We ran HSE06 hybrid DFT on S substituting for Te in zinc-blende CdTe in F-43m (1 in 16) and found that its calculated widest DOS gap near the Fermi level EF is 1.540 eV and its calculated electronic gap between occupied and empty levels is 1.540 eV. Measurements on undoped CdTe (sphalerite, F-43m) find a band gap of 1.5 eV (at Γ).
When a neutral Ga-on-In antisite defect (site 4 of 5) in trigonal GaIn5Se6 in P3m1, #156 (simulation box of 36 atoms) is calculated with PBEsol+D3(BJ), the calculated widest DOS gap near the Fermi level EF is 0.248 eV and the calculated electronic gap between occupied and empty levels is 0.248 eV.
When SrAsH in P21/m is calculated with DFT-LDA, the calculated widest DOS gap near the Fermi level EF is 0.431 eV and the calculated electronic gap between occupied and empty levels is 0.431 eV.
We ran HSE06 hybrid DFT on S substituting for O in SrScPO in Pmc21 (1 in 8) and found that its calculated widest DOS gap near the Fermi level EF is 2.025 eV and its calculated electronic gap between occupied and empty levels is 2.025 eV.
We ran r²SCAN0 on a neutral Se-on-Sn antisite defect (site 1 of 4) in trigonal S7Se3Sn4Zr in P3m1, #156 (simulation box of 45 atoms) and found that its calculated widest DOS gap near the Fermi level EF is 2.170 eV and its calculated electronic gap between occupied and empty levels is 2.170 eV.
When Rh-site Ru in orthorhombic AsRhS in Pca2_1, #29 (1 out of 8) is calculated with r2SCAN meta-GGA, the calculated widest DOS gap near the Fermi level EF is 1.268 eV and the calculated electronic gap between occupied and empty levels is 0.000 eV. In experiments on undoped AsRhS (phase not stated), the band gap is 1.2 eV.
We ran HSE06 hybrid DFT on Hf-site Ta in cubic HfK2O6Po in Fm-3m, #225 (1 out of 4) and found that its calculated widest DOS gap near the Fermi level EF is 1.646 eV and its calculated electronic gap between occupied and empty levels is 0.000 eV.
When a neutral vacant Ca site in trigonal CaPb2Te3 in P-3m1, #164 (simulation box of 24 atoms) is calculated with GGA-PBEsol, the calculated widest DOS gap near the Fermi level EF is 1.040 eV and the calculated electronic gap between occupied and empty levels is 0.000 eV.
We ran LAK on an isolated sheet of HfS4Sn and found that its calculated widest DOS gap near the Fermi level EF is 1.804 eV and its calculated electronic gap between occupied and empty levels is 1.804 eV.
We ran HSE06 hybrid DFT on orthorhombic Mo2S3Te in Pmm2, #25 and found that its calculated widest DOS gap near the Fermi level EF is 0.759 eV and its calculated electronic gap between occupied and empty levels is 0.759 eV.
When In-site Pb in tetragonal F6InKRb2 in I4/m, #87 (1 out of 4) is calculated with PBE0, the calculated widest DOS gap near the Fermi level EF is 3.303 eV, the calculated electronic gap between occupied and empty levels is 2.220 eV, the total magnetization of the cell is 1 μ_B and the largest on-site spin moment is 0.254 μ_B.
When orthorhombic AuBiNa2 in Cmcm, #63 is calculated with r2SCAN meta-GGA, the calculated widest DOS gap near the Fermi level EF is 0.576 eV and the calculated electronic gap between occupied and empty levels is 0.576 eV.